Simulation summary

Q: What does rev-vdW-DF2 with spin-orbit coupling give for a 3-layer stack of MoSi2N4 in AbBcBbA BcCaCcB CaAbAaC stacking (site order: bottom to top, uppercase = anion) (remark: not checked against measurements)?
A: The vacuum-aligned VBM at Γ (upper-side vacuum) is -5.296 eV, the layer-resolved VBM weight (layer 1, numbered bottom to top) is 89 %, the layer-resolved VBM weight (layer 2, numbered bottom to top) is 11 %, the layer-resolved VBM weight (layer 3, numbered bottom to top) is 0.00 %, the E_C(K) − E_vac,top is -3.836 eV and the contribution of layer 1 from the bottom to the conduction band minimum is 0.00 %.

Task: estimate the RPBE//rev-vdW-DF2 result for a (201)-oriented surface of cobalt monosilicide (CoSi) (P213) (outer planes as cut: Si/Si/Co/Co at depths of 0.0/0.3/0.4/0.6 Å) (remark: not checked against measurements).
Answer: specific surface energy 2.35 J/m²

Q: What does HSE06 hybrid DFT give for wurtzite GaN with Sc on 33.3% of the cation sites, with the dopants confined to every second basal plane (stress-free, Ga32Sc16N48 cell) (remark: this method missed its lab check)?
A: The calculated E_g (counting any defect levels) is 3.51 eV.

Q: What does harmonic transition-state theory on optB88-vdW//rev-vdW-DF2 give for the reaction SiClOC(CH3)(CHC(CH3)(O))* → SiOC(CH3)(CHC(CH3)(O))* + Cl* on Ni/Si-terminated NiSi(010) (axes b < a < c) (remark: the same calculation in rev-vdW-DF2 missed its lab check on barriers)?
A: The log10(k_f/s⁻¹) at 200 °C is 5.9, the log10(k_f/s⁻¹) at 300 °C is 7.2, the log10(k_f/s⁻¹) at 400 °C is 8.1 and the log10 of the reverse reaction rate per site in s⁻¹ at unit coverages and 300 °C is 8.0.

Q: What does LC-ωPBE give for a Ga DB backed by three N atoms near the Al0.25Ga0.75N(0001)/Al2O3 interface (0.9 Å into the Al0.25Ga0.75N from interface 1, the Ga face, (0001), of Al0.25Ga0.75N against Al2O3, total charge 0, reaction: Ga• + H2 → Ga-H + H) (remark: one path at one site in one model; the end was held apart, and is no minimum; not checked against measurements)?
A: The reverse reaction barrier is 0.11 eV and the energy difference between final and initial states, E_f − E_i is 0.47 eV.

Task: estimate the transition-state theory on HSE06-D3(BJ)//r2SCAN+rVV10 result for tetrakis(dimethylamido)hafnium adsorbed on a full inhibitor layer of butanoic acid (bound by nPrCOOH + NH2* → C4H7O2* + NH3; 4.3 per nm²) on amorphous Si3N4 with 4.3 NH2 and 4.3 NH per nm² (1.16 nm² cell) (remark: not checked against measurements; one patch of a glass that a learned potential made; the slab has a lower form; with estimated vibrations).
Answer: base-10 logarithm of the rate constant for desorption of the intact molecule in s⁻¹ at 150 °C 11.2 and base-10 logarithm of the rate constant for desorption of the intact molecule in s⁻¹ at 250 °C 12.7

Q: What does r2SCAN+rVV10 give for the reaction Si-Si + H2O → Si-OH + H-Si of one molecule with one Si-Si bond in hydrogenated amorphous silicon carbide (a-SiC:H, 42 at.% H, Si40C44H60 cell) (lowest identified by screening such bonds) (remark: this method missed its lab check on reaction energies; the glass is a bond-switching model)?
A: The E(product) − E(empty glass) − E(free molecule) is -1.60 eV.

Q: What does HSE06 on r2SCAN geometries give for an In atom (bonded to 6 O at 2.12 to 2.37 Å) in amorphous In-Zn oxide (In:Zn = 2:1) (defect-free, quenched sample 2) (remark: such values missed their lab check, which had only other elements; a learned potential made the glass)?
A: The ¹¹⁵In quadrupole coupling C_Q (eQV_zz/h) is 256 MHz.

Q: What does HSE06 on r2SCAN+rVV10 geometries give for an unsupported 6-cation-layer slab model of the brookite TiO2 (100) surface (Miller indices referred to a 9.2 × 5.4 × 5.1 Å cell, under -2% biaxial strain, clean surfaces) (remark: not checked against measurements)?
A: The specific surface energy (mean of both faces, relative to the equally strained crystal) is 1.15 J/m² and the size of the vacuum-level shift from one face to the other is 0.00 eV.

Task: estimate the ωB97M-V/SMD//B3LYP-D4 result for F⁻ attack on a Ge(GeH3)(SiH3)(OH)-SiH3 cluster representing SiGe with Ge–Si bond rupture in aqueous medium (3 additional explicit water molecules, 1 M etchant, direct pathway without adduct formation) (remark: this method missed its lab check; the change with temperature is unreliable; rough, as its top isn't a saddle; ωB97M-V's barriers for Ge and SiGe are far above those from measured etch rates).
Answer: free energy of activation ΔG_act (80 °C, max. rise from reactants or any prior minimum) 151.1 kJ/mol and log10 k (Eyring, per bond, k in s⁻¹, 80 °C, 1 M etchant) -9.5

Q: What does ωB97M-V//ωB97X-D3(BJ) give for the gas-phase dissociative ionization e⁻ + Zn(acac)2 → Zn(acac)⁺ + acac + 2 e⁻ (acac: acetylacetonato) (remark: not checked against measurements)?
A: The 0 K thermochemical threshold energy is 11.05 eV.

Task: estimate the HSE06 hybrid DFT result for a Ge vacancy (VGe) in rutile germanium dioxide (P42/mnm) (charge -3, spin 1/2, about C1 symmetry, nucleus: Ge with 6 O at 1.86 to 1.92 Å, 1.92 Å from the atom with the most spin) (remark: the isotropic part lacks core polarization).
Answer: ⁷³Ge Fermi contact hyperfine interaction 10.8 MHz and b(⁷³Ge) (hyperfine tensor with A∥ = a + 2b) 0.28 MHz